DFT results

RbKLiAs (space group P21/m) / HSE06 / formation energy: -0.5 eV per atom